First-principles data

hydroxyl-covered anatase TiO<sub>2</sub>(001) with a terminal OH density of 4.7 × 10¹⁴ cm⁻², N atom (in C11H24HfN3; bonded to 2 C and Hf; N-C 1.45 Å, N-Hf 2.08 Å) of reacted HfCp(NMe2)3 (turned into C11H24HfN3 (with H from the slab, on O)), θ = 0.78 nm⁻² | HSE06 ΔSCF on r2SCAN+rVV10 geometries (remark: not checked against measurements; the real surface's full reconstruction is left out; other products may be lower) | core-level N 1s binding-energy shift (relative to N bonded to 2 C and Hf in gaseous HfCp(NMe2)3, a mean over 3 such atoms) -0.32 eV
hydroxylated α-cristobalite SiO<sub>2</sub>(101) (single silanols, 4.9 OH/nm²), N atom (in C4H12N2P; bonded to 2 C and P; one of 2 alike) of the adsorbed product of the step O-H* + P(NMe2)3 → O-P(NMe2)2* + HNMe2, θ = 0.61 nm⁻² | r2SCAN ΔSCF on r2SCAN+rVV10 geometries (remark: not checked against measurements; the product may have lower forms) | core-level N 1s binding-energy shift (relative to N bonded to 2 C and P in gaseous P(NMe2)3) 0.76 eV | initial-state part of the N 1s shift (relative to N bonded to 2 C and P in gaseous P(NMe2)3) 1.34 eV | final-state (screening) part of the N 1s shift (relative to N bonded to 2 C and P in gaseous P(NMe2)3) -0.58 eV
β-Si<sub>3</sub>N<sub>4</sub> (0001) facet functionalized with NH<sub>2</sub> at 6.0/nm² and NH at 6.0/nm², N atom (in C8H20N3W; bonded to C and W; one of 2 alike) of the adsorbed product of the step N-W(NtBu)2(NMe2)* + NH3 → N-W(NtBu)2(NH2)* + HNMe2 (earlier: W(NtBu)2(NMe2)2 binds at N-H and loses NMe2 as HNMe2), θ = 0.67 nm⁻² | r2SCAN ΔSCF on r2SCAN+rVV10 geometries (remark: not checked against measurements; the product may have lower forms) | core-level N 1s binding-energy shift (relative to N bonded to C and W in gaseous W(NtBu)2(NMe2)2) -0.94 eV | initial-state part of the N 1s shift (relative to N bonded to C and W in gaseous W(NtBu)2(NMe2)2) -0.18 eV | final-state (screening) part of the N 1s shift (relative to N bonded to C and W in gaseous W(NtBu)2(NMe2)2) -0.76 eV
wurtzite GaN (space group P63mc), interstitial Ti, charge +4, atom: N with 1 Ti at 1.82 Å and 3 Ga at 2.03 to 2.07 Å, 1.8 Å from the defect | PBEsol ΔSCF on r2SCAN geometries (remark: such values missed their lab check) | core-level N 1s binding-energy shift (relative to the perfect crystal) 1.98 eV
Si<sub>3</sub>N<sub>4</sub> on polar-face Al<sub>0.25</sub>Ga<sub>0.75</sub>N, N atom (bonded to 4 Si at 1.82 to 1.99 Å; 4.8 Å from the defect's centre; 3.6 Å into the amorphous Si3N4 from the interface at the metal face (0001) of Al0.25Ga0.75N) at an N vacancy (charge +3; 1.2 Å into the amorphous Si3N4 from the interface at the metal face (0001) of Al0.25Ga0.75N) in a stack | r2SCAN ΔSCF on HSE06 geometries (remark: atoms' shifts narrowly missed their lab check; one small model of the interface; includes this model's interface dipole) | core-level N 1s binding-energy shift (relative to the mean line inside the Al0.25Ga0.75N without the defect) 2.34 eV
AlN(10-10) with 1 ML of OH on Al and 1 ML of H on N (1 ML = one per top-layer atom of that element), N atom (in C8H25HfN4; bonded to H, 2 C and Hf) of reacted Hf(NMe2)4 (split into C6H18HfN3 (on O) and C2H7N (with H from the slab, with no bond to the surface)), θ = 1.08 nm⁻² | PBEsol ΔSCF on r2SCAN+rVV10 geometries (remark: not checked against measurements; the surface is metastable, as it has a lower form; other products may be lower) | core-level N 1s binding-energy shift (relative to N bonded to 2 C and Hf in gaseous Hf(NMe2)4) 1.05 eV
amorphous HfO2 with 6.7 OH per nm², N atom (in a molecule with no bond to the surface; bonded to H and 2 C) of intact adsorbed pyrrole, coverage 0.84 per nm² | PBEsol ΔSCF on r2SCAN+rVV10 geometries (remark: not checked against measurements; one small patch, and a learned potential made the glass) | core-level N 1s binding-energy shift (relative to N bonded to H and 2 C in gaseous pyrrole) -1.05 eV
Ru(0001) fully covered with fcc-site H, N atom (bonded to 2 C and Si) of intact adsorbed SiH3(NMe2), θ = 0.99 nm⁻² | RPBE ΔSCF on r2SCAN+rVV10 geometries (remark: not checked against measurements) | core-level N 1s binding-energy shift (relative to N bonded to 2 C and Si in gaseous SiH3(NMe2), after adding the adsorbate-free surface's work function) -0.91 eV